[r²SCAN] an O vacancy with added H near the interface of amorphous Al2O3 on amorphous SiO2, 2.6 Å into the amorphous Al2O3 from interface 1 (remark: one site in one model; a metastable level in HSE06; the glass itself may hold the carrier; includes a wider rearrangement of the stack; an unsure charge correction; the same calculation in HSE06 missed its lab check): 0/-1 CTL referenced to the VBM of amorphous Al2O3 = 3.48 eV